Relaxed structures from a DFT study of W on Si's site at the perfect screw dislocation in Si (Fd-3m)

They can include metastable forms and reference structures, such as a clean host or a free molecule. Learned potentials proposed many of the starting structures, and made any amorphous part.

The defect in the dipole's cell (Si575W), relaxed in r2SCAN with forces of up to 0.25 eV/Å left:
576
Lattice="20.3435 -18.8596 1.9249 19.8426 18.8596 -1.9245 0 0 15.3992" pbc="T T T"
Si 28.889 9.814 -0.961
Si 13.279 8.974 -0.707
Si 26.658 9.06 -0.746
Si 13.278 6.615 -0.631
Si 15.499 9.778 -0.558
Si 24.407 13.012 -0.579
Si 17.765 5.877 -0.459
Si 24.444 5.91 -0.532
Si 19.971 9.04 -0.494
Si 22.193 9.845 -0.536
Si 15.493 12.137 -0.534
Si 22.183 12.204 -0.486
Si 17.713 12.937 -0.452
Si 19.983 6.683 -0.447
Si 17.797 3.522 -0.314
Si 17.69 15.292 -0.325
Si 19.902 16.105 -0.297
Si 19.831 18.456 -0.055
Si 15.747 0.363 -0.022
Si 22.296 0.408 -0.03
Si 39.035 0.385 -0.005
Si 13.579 -0.453 0.053
Si 26.657 -0.381 0.093
Si 5.588 0.439 0.08
Si 24.647 -3.516 0.415
Si 13.509 -2.812 0.363
Si 28.764 0.531 0.394
Si 5.482 2.783 0.358
Si 34.515 3.477 0.386
Si 32.301 2.651 0.508
Si 11.322 -3.701 0.645
Si 26.867 -2.709 0.559
Si 7.716 3.503 0.609
Si 11.306 -6.02 0.718
Si 7.709 5.877 0.705
Si 29.148 -6.685 0.848
Si 30.009 6.681 0.844
Si 29.145 -9.046 0.923
Si 30.019 9.038 0.919
Si 9.053 -6.686 1.04
Si 9.925 9.006 0.971
Si 9.925 6.644 1.052
Si 31.357 -5.885 1.153
Si 31.359 -3.506 1.218
Si 27.741 3.69 1.235
Si 27.759 6.009 1.164
Si 12.158 9.763 1.177
Si 25.544 9.852 1.224
Si 14.412 5.845 1.341
Si 25.542 12.216 1.292
Si 6.759 -2.664 1.378
Si 12.21 2.675 1.353
Si 16.634 6.646 1.441
Si 23.326 6.702 1.403
Si 16.622 9.004 1.385
Si 23.318 9.062 1.37
Si 18.844 9.807 1.431
Si 14.374 12.916 1.383
Si 4.538 -3.485 1.498
Si 33.585 -2.789 1.515
Si 25.566 2.787 1.547
Si 14.432 3.486 1.496
Si 21.106 5.902 1.485
Si 18.83 12.164 1.47
Si 21.049 12.968 1.462
Si 10.293 -0.548 1.609
Si 18.921 2.735 1.647
Si 21.133 3.546 1.624
Si 21.017 15.323 1.603
Si 33.481 -0.442 1.791
Si 2.182 0.414 1.902
Si 12.416 0.353 1.891
Si 18.996 0.386 1.924
Si 25.496 0.432 1.915
Si 35.7 0.363 1.9
Si 16.79 -0.43 1.967
Si 23.336 -0.385 1.96
Si 6.669 -0.341 2.028
Si 19.148 -16.124 2.173
Si 21.36 -15.309 2.198
Si 21.282 -3.543 2.223
Si 16.838 -2.783 2.195
Si 21.341 -12.954 2.331
Si 19.088 -6.701 2.343
Si 14.624 -3.587 2.295
Si 23.492 -2.729 2.273
Si 35.655 2.707 2.255
Si 4.354 3.57 2.284
Si 16.877 -12.218 2.371
Si 23.561 -12.153 2.408
Si 16.873 -9.86 2.424
Si 23.562 -9.796 2.443
Si 19.095 -9.058 2.383
Si 14.633 -5.942 2.422
Si 21.306 -5.897 2.356
Si 14.654 -13.021 2.461
Si 25.789 -6.636 2.52
Si 10.157 -2.772 2.514
Si 31.157 3.5 2.544
Si 12.412 -9.086 2.621
Si 25.783 -8.991 2.581
Si 12.417 -6.738 2.63
Si 28.04 -3.501 2.588
Si 28.025 -5.87 2.706
Si 8.812 2.863 2.657
Si 31.152 5.862 2.691
Si 8.707 0.557 2.933
Si 28.785 0.591 2.864
Si 28.891 9.84 2.897
Si 7.933 -5.865 3.032
Si 11.06 5.841 3.043
Si 32.504 -6.743 3.079
Si 28.909 2.9 3.076
Si 26.649 6.746 3.136
Si 26.657 9.095 3.134
Si 7.946 -3.496 3.153
Si 30.259 -2.776 3.166
Si 11.063 3.476 3.185
Si 13.284 6.629 3.225
Si 13.277 8.991 3.151
Si 24.437 5.936 3.332
Si 15.501 9.781 3.295
Si 22.192 9.835 3.311
Si 15.489 12.139 3.323
Si 24.405 12.998 3.259
Si 34.708 -3.588 3.431
Si 17.761 5.869 3.391
Si 19.982 6.675 3.402
Si 19.969 9.033 3.354
Si 22.183 12.194 3.36
Si 17.708 12.942 3.404
Si 36.919 -2.784 3.544
Si 3.385 -2.719 3.481
Si 15.575 2.7 3.482
Si 17.792 3.512 3.538
Si 24.453 3.58 3.464
Si 17.679 15.299 3.538
Si 22.247 2.768 3.576
Si 19.892 16.107 3.564
Si 3.224 -0.379 3.821
Si 36.869 -0.431 3.776
Si 26.774 -0.331 3.787
Si 15.629 0.359 3.849
Si 32.526 0.37 3.835
Si 39.074 0.383 3.832
Si 19.806 18.456 3.837
Si 13.398 -0.456 3.942
Si 20.109 -0.401 3.884
Si 5.395 0.432 3.9
Si 22.295 0.42 3.868
Si 22.486 -16.096 4.098
Si 18.028 -15.343 4.134
Si 17.958 -3.567 4.136
Si 20.17 -2.753 4.119
Si 30.418 -0.559 4.06
Si 13.499 -2.801 4.215
Si 5.465 2.79 4.21
Si 34.527 3.495 4.241
Si 18.005 -12.987 4.274
Si 24.682 -12.937 4.335
Si 20.225 -12.18 4.266
Si 20.219 -9.823 4.309
Si 15.757 -6.722 4.335
Si 22.438 -6.661 4.305
Si 17.975 -5.922 4.262
Si 24.641 -3.491 4.256
Si 13.539 -12.232 4.431
Si 15.758 -9.078 4.365
Si 22.441 -9.02 4.353
Si 24.66 -5.855 4.4
Si 26.859 -2.669 4.37
Si 32.308 2.692 4.368
Si 26.907 -12.158 4.507
Si 13.54 -9.88 4.5
Si 26.907 -9.804 4.521
Si 11.264 -3.521 4.461
Si 7.653 3.677 4.496
Si 11.269 -5.894 4.555
Si 7.665 5.995 4.57
Si 29.143 -6.695 4.689
Si 30.022 6.673 4.679
Si 29.137 -9.054 4.764
Si 9.926 9.01 4.817
Si 30.022 9.033 4.761
Si 9.051 -6.658 4.9
Si 9.92 6.654 4.894
Si 31.396 -6.028 4.991
Si 31.414 -3.709 5.036
Si 27.792 5.944 5.013
Si 27.785 3.59 5.069
Si 12.157 9.758 5.052
Si 25.527 9.882 5.084
Si 6.769 -2.697 5.198
Si 12.219 2.647 5.231
Si 14.41 5.834 5.194
Si 16.624 9.001 5.235
Si 23.312 9.068 5.226
Si 25.528 12.234 5.152
Si 14.37 12.915 5.245
Si 4.546 -3.504 5.335
Si 21.103 5.905 5.341
Si 16.633 6.641 5.292
Si 23.319 6.71 5.265
Si 18.847 9.806 5.279
Si 18.837 12.164 5.318
Si 21.058 12.971 5.31
Si 33.591 -2.809 5.361
Si 25.583 2.797 5.392
Si 14.438 3.47 5.351
Si 21.031 15.328 5.448
Si 8.688 0.528 5.455
Si 18.924 2.737 5.501
Si 21.135 3.549 5.484
Si 6.565 -0.373 5.733
Si 33.664 -0.45 5.682
Si 25.691 0.453 5.724
Si 16.812 -0.428 5.784
Si 23.474 -0.368 5.8
Si 2.176 0.41 5.81
Si 19.013 0.388 5.775
Si 35.826 0.36 5.764
Si 12.309 0.323 5.883
Si 19.159 -16.126 6.021
Si 21.371 -15.317 6.046
Si 16.84 -2.779 6.04
Si 14.626 -3.587 6.142
Si 21.299 -3.528 6.077
Si 23.516 -2.715 6.13
Si 35.673 2.701 6.098
Si 4.348 3.565 6.141
Si 21.348 -12.961 6.18
Si 16.885 -12.207 6.223
Si 19.101 -9.048 6.235
Si 19.096 -6.691 6.196
Si 21.315 -5.885 6.207
Si 14.664 -13.007 6.318
Si 23.568 -12.161 6.258
Si 16.88 -9.85 6.275
Si 23.561 -9.804 6.291
Si 14.638 -5.941 6.264
Si 12.411 -9.077 6.443
Si 25.788 -9.026 6.423
Si 12.413 -6.722 6.433
Si 25.781 -6.664 6.36
Si 27.997 -3.517 6.399
Si 8.82 2.75 6.363
Si 31.151 3.514 6.403
Si 28.005 -5.884 6.544
Si 10.166 -2.88 6.507
Si 30.411 -0.601 6.514
Si 31.148 5.877 6.542
Si 28.892 9.825 6.741
Si 10.27 -0.576 6.784
Si 7.916 -5.857 6.893
Si 30.243 -2.897 6.862
Si 11.041 5.841 6.886
Si 32.503 -6.752 6.969
Si 7.916 -3.493 7.033
Si 28.919 2.865 6.971
Si 11.03 3.474 7.007
Si 26.651 6.748 6.952
Si 13.279 8.968 7.005
Si 26.655 9.093 6.965
Si 13.278 6.611 7.074
Si 15.499 9.774 7.144
Si 24.408 13.011 7.125
Si 17.765 5.877 7.243
Si 24.447 5.929 7.18
Si 19.972 9.041 7.208
Si 22.193 9.846 7.166
Si 15.494 12.133 7.173
Si 22.185 12.205 7.215
Si 34.687 -3.588 7.296
Si 3.407 -2.722 7.323
Si 15.588 2.707 7.34
Si 24.477 3.572 7.326
Si 19.984 6.684 7.256
Si 17.714 12.935 7.251
Si 36.899 -2.783 7.41
Si 22.268 2.765 7.426
Si 17.8 3.523 7.39
Si 17.688 15.29 7.382
Si 19.901 16.104 7.406
Si 32.38 0.307 7.553
Si 28.805 0.61 7.634
Si 3.359 -0.379 7.68
Si 20.158 -0.393 7.737
Si 36.82 -0.437 7.704
Si 15.745 0.366 7.685
Si 22.393 0.419 7.725
Si 39.022 0.378 7.721
Si 19.83 18.455 7.658
Si 13.579 -0.451 7.756
Si 26.697 -0.359 7.779
Si 5.587 0.438 7.782
Si 22.477 -16.097 7.963
Si 18.038 -15.339 7.981
Si 17.964 -3.555 7.986
Si 20.182 -2.746 7.973
Si 18.011 -12.985 8.122
Si 20.228 -12.18 8.113
Si 17.977 -5.912 8.113
Si 24.654 -3.504 8.111
Si 13.51 -2.809 8.065
Si 5.481 2.782 8.059
Si 34.523 3.469 8.078
Si 24.681 -12.94 8.196
Si 20.222 -9.824 8.158
Si 15.759 -9.072 8.216
Si 22.442 -9.022 8.201
Si 15.756 -6.715 8.187
Si 22.437 -6.663 8.154
Si 24.66 -5.867 8.244
Si 26.88 -2.707 8.245
Si 32.306 2.644 8.184
Si 13.535 -12.213 8.281
Si 13.531 -9.851 8.347
Si 11.323 -3.697 8.346
Si 7.715 3.503 8.31
Si 26.898 -12.143 8.405
Si 26.899 -9.794 8.398
Si 11.309 -6.015 8.419
Si 7.707 5.877 8.405
Si 29.13 -6.7 8.531
Si 30.026 6.685 8.535
Si 29.137 -9.059 8.612
Si 30.027 9.043 8.617
Si 9.056 -6.677 8.743
Si 9.921 9.009 8.669
Si 31.353 -5.95 8.842
Si 9.923 6.646 8.75
Si 31.361 -3.593 8.859
Si 27.77 3.708 8.896
Si 27.777 6.027 8.855
Si 12.153 9.766 8.886
Si 25.544 9.855 8.941
Si 14.41 5.845 9.046
Si 25.543 12.218 9.001
Si 6.76 -2.664 9.078
Si 12.208 2.677 9.053
Si 16.632 6.647 9.141
Si 23.327 6.709 9.112
Si 16.623 9.004 9.087
Si 23.318 9.066 9.075
Si 18.844 9.807 9.131
Si 14.369 12.92 9.083
Si 4.54 -3.486 9.199
Si 33.55 -2.786 9.22
Si 14.429 3.487 9.197
Si 21.108 5.903 9.188
Si 18.832 12.163 9.171
Si 21.051 12.968 9.163
Si 10.289 -0.548 9.307
Si 18.928 2.736 9.349
Si 25.616 2.788 9.254
Si 21.141 3.546 9.329
Si 21.021 15.322 9.302
Si 33.329 -0.456 9.583
Si 35.602 0.338 9.636
Si 2.181 0.413 9.607
Si 12.41 0.354 9.589
Si 19.011 0.387 9.626
Si 16.8 -0.429 9.666
Si 6.672 -0.34 9.728
Si 23.541 -0.349 9.717
Si 25.787 0.458 9.758
Si 19.138 -16.13 9.883
Si 21.352 -15.316 9.903
Si 21.316 -3.521 9.928
Si 16.842 -2.781 9.895
Si 21.334 -12.962 10.034
Si 19.102 -6.691 10.045
Si 14.628 -3.585 9.995
Si 23.54 -2.706 9.99
Si 29.261 0.677 9.974
Si 35.622 2.686 9.968
Si 4.354 3.57 9.985
Si 16.881 -12.218 10.07
Si 23.553 -12.164 10.109
Si 16.878 -9.858 10.124
Si 23.55 -9.809 10.143
Si 19.101 -9.051 10.083
Si 14.637 -5.939 10.122
Si 21.324 -5.881 10.059
Si 14.657 -13.024 10.156
Si 25.759 -6.666 10.215
Si 10.156 -2.771 10.214
Si 31.19 3.496 10.235
Si 12.419 -9.082 10.321
Si 25.767 -9.013 10.28
Si 12.421 -6.734 10.331
Si 27.977 -3.586 10.283
Si 27.989 -5.934 10.396
Si 8.812 2.865 10.357
Si 31.158 5.863 10.388
Si 8.709 0.559 10.633
Si 28.893 9.832 10.598
Si 7.933 -5.863 10.735
Si 30.195 -2.88 10.746
Si 28.945 2.884 10.719
Si 11.058 5.846 10.744
Si 32.496 -6.739 10.792
Si 26.667 6.71 10.848
Si 26.665 9.071 10.841
Si 7.946 -3.495 10.854
Si 11.062 3.48 10.885
Si 13.282 6.635 10.928
Si 13.274 8.999 10.857
Si 24.445 5.927 11.032
Si 15.499 9.785 10.993
Si 22.19 9.838 11.014
Si 15.488 12.142 11.02
Si 24.405 13.001 10.964
Si 34.69 -3.582 11.133
Si 17.759 5.87 11.09
Si 19.979 6.677 11.101
Si 19.969 9.034 11.054
Si 22.183 12.196 11.061
Si 17.708 12.943 11.101
Si 36.905 -2.782 11.243
Si 3.388 -2.718 11.181
Si 15.572 2.699 11.179
Si 17.788 3.513 11.233
Si 24.475 3.57 11.165
Si 17.681 15.299 11.23
Si 22.263 2.764 11.275
Si 19.894 16.108 11.258
Si 3.233 -0.379 11.52
Si 36.832 -0.43 11.485
Si 15.619 0.357 11.538
Si 39.049 0.381 11.534
Si 19.816 18.458 11.523
Si 13.391 -0.458 11.636
Si 20.139 -0.402 11.57
Si 32.11 0.291 11.631
Si 5.401 0.434 11.599
Si 22.339 0.413 11.557
Si 22.485 -16.097 11.8
Si 18.003 -15.357 11.84
Si 17.964 -3.567 11.833
Si 20.178 -2.754 11.817
W 29.793 -0.689 11.783
Si 27.208 -0.334 11.755
Si 13.495 -2.802 11.913
Si 5.469 2.792 11.91
Si 17.993 -12.998 11.977
Si 24.682 -12.937 12.036
Si 20.216 -12.186 11.968
Si 20.217 -9.826 12.011
Si 15.76 -6.724 12.034
Si 22.447 -6.656 12.01
Si 17.979 -5.922 11.961
Si 24.675 -3.477 11.972
Si 34.474 3.457 11.952
Si 13.544 -12.238 12.13
Si 15.759 -9.081 12.065
Si 22.442 -9.019 12.055
Si 24.674 -5.848 12.108
Si 26.93 -2.702 12.137
Si 32.236 2.656 12.112
Si 26.907 -12.156 12.208
Si 13.541 -9.884 12.199
Si 26.907 -9.802 12.222
Si 11.261 -3.523 12.161
Si 7.656 3.681 12.196
Si 11.267 -5.898 12.255
Si 7.668 6 12.271
Si 29.135 -6.692 12.393
Si 30.015 6.642 12.384
Si 29.139 -9.049 12.466
Si 9.928 9.022 12.521
Si 30.016 9.009 12.46
Si 9.051 -6.665 12.601
Si 9.922 6.664 12.596
Si 31.374 -5.964 12.68
Si 31.389 -3.615 12.734
Si 27.808 5.838 12.709
Si 12.151 9.794 12.748
Si 27.819 3.441 12.81
Si 25.531 9.871 12.783
Si 6.77 -2.696 12.898
Si 12.218 2.647 12.93
Si 14.409 5.833 12.891
Si 16.623 9.002 12.933
Si 23.313 9.064 12.924
Si 25.529 12.226 12.851
Si 14.37 12.927 12.936
Si 4.546 -3.502 13.036
Si 14.437 3.47 13.049
Si 21.101 5.905 13.035
Si 16.632 6.642 12.99
Si 23.319 6.706 12.96
Si 18.846 9.807 12.978
Si 18.836 12.165 13.015
Si 21.057 12.972 13.009
Si 33.581 -2.775 13.056
Si 25.584 2.73 13.083
Si 21.031 15.329 13.145
Si 8.69 0.529 13.155
Si 18.917 2.736 13.192
Si 21.129 3.55 13.172
Si 6.569 -0.373 13.433
Si 33.549 -0.415 13.365
Si 18.993 0.384 13.441
Si 25.706 0.379 13.433
Si 35.746 0.362 13.449
Si 16.798 -0.433 13.465
Si 23.469 -0.389 13.501
Si 2.183 0.413 13.502
Si 12.308 0.323 13.581
Si 19.15 -16.129 13.722
Si 21.364 -15.319 13.745
Si 16.833 -2.784 13.733
Si 14.621 -3.593 13.838
Si 21.293 -3.539 13.777
Si 23.509 -2.732 13.834
Si 35.656 2.701 13.803
Si 4.352 3.57 13.839
Si 21.345 -12.963 13.88
Si 16.864 -12.227 13.925
Si 19.091 -9.059 13.936
Si 19.09 -6.701 13.897
Si 21.31 -5.895 13.909
Si 14.638 -13.036 14.023
Si 23.566 -12.161 13.958
Si 16.869 -9.866 13.977
Si 23.561 -9.805 13.992
Si 14.633 -5.949 13.962
Si 12.405 -9.092 14.143
Si 25.788 -9.025 14.126
Si 12.408 -6.733 14.131
Si 25.787 -6.664 14.07
Si 28.027 -3.539 14.143
Si 8.822 2.751 14.063
Si 31.099 3.488 14.145
Si 10.165 -2.881 14.207
Si 28.014 -5.896 14.267
Si 30.258 -0.463 14.344
Si 31.125 5.854 14.259
Si 10.272 -0.576 14.484
Si 7.916 -5.86 14.592
Si 30.24 -2.796 14.587
Si 11.043 5.842 14.585
Si 26.658 6.704 14.638
Si 32.489 -6.702 14.665
Si 7.915 -3.495 14.732
Si 11.033 3.475 14.707
Si 28.903 2.732 14.785
Si 34.692 -3.577 14.978
Si 3.407 -2.719 15.021
Si 15.587 2.705 15.036
Si 24.463 3.551 15.001
Si 36.905 -2.778 15.099
Si 22.246 2.759 15.113
Si 32.338 0.323 15.286
Si 3.361 -0.376 15.376
Si 20.09 -0.405 15.407
Si 36.836 -0.428 15.354
Si 22.481 -16.093 15.658
Si 18.025 -15.343 15.679
Si 17.948 -3.565 15.681
Si 20.16 -2.756 15.663
Si 18.004 -12.989 15.821
Si 20.223 -12.184 15.812
Si 17.966 -5.922 15.811
Si 24.685 -12.934 15.895
Si 20.218 -9.829 15.858
Si 15.748 -9.083 15.915
Si 22.439 -9.026 15.901
Si 15.746 -6.725 15.885
Si 22.435 -6.67 15.856
Si 13.515 -12.231 15.987
Si 13.52 -9.866 16.048
Si 24.657 -5.873 15.951
Si 26.902 -12.135 16.106
Si 26.907 -9.785 16.1
